First-principles data

ReFePt2 (Pmmm, no. 47) | PET-OMat-S (machine-learned potential) (remark: not the ground state) | polycrystalline shear modulus in the Voigt-Reuss-Hill approximation: 113.9 GPa | polycrystalline Young's modulus (Hill): 295.2 GPa | maximum zone-centre vibrational frequency of the computational cell: 214.6 cm-1
Bi2RuFeO6 (R3, no. 146) | MACE-MPA-0 (machine-learned potential) | softest optical mode frequency at q = 0 (negative if unstable): 75.32 cm-1